Os₃NiSb₃As₅ in Pm by PBE -> average Os-site bond length (6 nearest neighbors) 2.564 angstrom